Calculated properties

Q: What does HSE06 give for ErTa7O19 [P-6c2, hexagonal] (remark: 4f levels left out)?
A: The calculated least direct gap is 4.85 eV.

Task: estimate the r²SCAN+rVV10 result for the HfSnO3(011) surface [Amm2, orthorhombic] (remark: may be polar).
Answer: surface energy 2.12 J/m²